DFT results

- wurtzite InSb(11-20) surface, thickness t = 6.9 Å: PBEsol calculated band gap E_g 0.7 eV; vs observed: bulk InSb (sphalerite, F-43m): band gap = 0.17 eV (300 K, direct)